Simulation summary

When hexagonal disodium peroxide in P63/mmc, #194 is calculated with DFT (r2SCAN), the heat of formation is -1.18 eV/atom. In the lab, NaO (hexagonal, P-62m) shows a formation enthalpy of -1.33 eV/atom (298 K). We ran DFT (PBEsol) on hexagonal NbZrSiC in P-6m2, #187 and found that its DOS near EF (about ±0.2 eV) is 0.502 states/eV per atom, its polycrystalline shear modulus in the Voigt-Reuss-Hill approximation is 76.07 GPa, its VRH-averaged elastic modulus E is 201.3 GPa, its second-order elastic constant C11 is 237.2 GPa, its second-order elastic constant C12 is 159.1 GPa and its second-order elastic constant C13 is 157.9 GPa.